Computed values

substrate-free HfO2 film 6 cation layers thick, cut parallel to the (001) plane of the monoclinic P21/c crystal, 2×1 cell with bare faces: 2 Sm substituted for Hf, 1 V_O, 53 Å² cell, dopant layer = 2nd cation layer from the surface
functional: r2SCAN+rVV10
remark: not checked against measurements; includes a move of the O vacancy to the surface
⟨ECoN⟩ of Sm: 5.85
⟨d_bond⟩ of Sm: 2.289 Å
mean net atomic charge of Sm from Bader analysis: 2.12 e
shortest interatomic distance d(Sm–Sm): 3.45 Å
minimum distance between Sm and the oxygen vacancy: 3.98 Å
average change in host bond vectors far from the dopant sites: 0.04 Å